Simulation summary

bare Pt(111), inhibitor layer of butanethiol (bound by BuSH → C4H9S* + ½ H2), 1.67 nm² cell; r²SCAN+rVV10 (remark: this method missed its lab check on layers' densities and losses); saturation coverage (until sites run out or further molecules gain over 1.7 eV less than the first) 5.4 molecules per nm²
clean Cu(111), inhibitor layer of benzaldehyde (bound by benzaldehyde → C7H5O* + ½ H2), supercell area of 1.48 nm²; r²SCAN+rVV10 (remark: this method missed its lab check on layers' densities and losses; the full layer is unfavourable at 200 °C and 100 Pa; this layer may not form); saturation coverage (until sites run out or further molecules gain over 0.5 eV less than the first) 4.7 molecules per nm²
amorphous SiO2 with 4.1 OH per nm², inhibitor layer of butanoic acid (bound by nPrCOOH + OH* → C4H7O2* + H2O), 1.45 nm² cell; r²SCAN+rVV10 (remark: this method missed its lab check on layers' densities and losses; one patch of a glass that a learned potential made; the slab has a lower form); saturation coverage (until sites run out or further molecules gain over 0.7 eV less than the first) 3.4 molecules per nm²
clean Mo(110), inhibitor layer of hexamethyldisilazane (bound by SiMe3(NHSiMe3) → SiC3H10N* + SiC3H9*), supercell area of 1.54 nm²; r²SCAN+rVV10 (remark: this method missed its lab check on layers' densities and losses); saturation coverage (until sites run out or further molecules gain over 0.8 eV less than the first) 1.3 molecules per nm²
clean TiN(100), inhibitor layer of methanethiol (bound by MeSH → CH3S* + ½ H2), supercell area of 1.78 nm²; r²SCAN+rVV10 (remark: this method missed its lab check on layers' densities and losses; its electronic state is in doubt); saturation coverage (until sites run out or further molecules gain over 0.9 eV less than the first) 6.2 molecules per nm²
amorphous Al2O3 with 7.2 OH per nm², inhibitor layer of pivalic acid (bound by tBuCOOH + OH* → C5H9O2* + H2O), 1.11 nm² cell; r²SCAN+rVV10 (remark: this method missed its lab check on layers' densities and losses; one patch of a glass that a learned potential made; the slab has a lower form); saturation coverage (until sites run out or further molecules gain over 1.0 eV less than the first) 3.6 molecules per nm²
amorphous HfO2 with 6.7 OH per nm², inhibitor layer of trichloro(propyl)silane (bound by Si(nPr)Cl3 + H* → SiC3H7Cl2* + HCl), 1.19 nm² cell; rev-vdW-DF2//r²SCAN+rVV10 (remark: r2SCAN+rVV10 missed its lab check on layers' densities and losses; one patch of a glass that a learned potential made); saturation coverage (until sites run out or further molecules gain over 0.8 eV less than the first) 2.5 molecules per nm²
β-Si3N4(0001) with 6.0 OH and 6.0 NH per nm², inhibitor layer of trimethoxy(propyl)silane (bound by Si(nPr)(OMe)3 + H* → SiC5H13O2* + CH4O), 1.50 nm² cell; ωB97M-V//r²SCAN+rVV10 (remark: r2SCAN+rVV10 missed its lab check on layers' densities and losses; the slab has a lower form; this layer may not form); saturation coverage (until sites run out or further molecules gain over 0.5 eV less than the first) 2.0 molecules per nm²